{"compound": "substrate-free Hf0.5Zr0.5O2 film 8 cation layers thick, cut parallel to the (112) plane of the tetragonal P42/nmc crystal", "system": "indexed on a 3.6 × 3.6 × 5.2 Å cell, Hf and Zr in alternate planes, with 1 × (O replaced by NH) on each face per 37 Å² cell", "method": "PBEsol on r2SCAN+rVV10 geometries", "remark": "not checked against measurements; it may have no barrier to the lower form; sensitive to the arrangement of H; only metastable", "abs(E_vac(top face) − E_vac(bottom face)) [eV]": 0.00}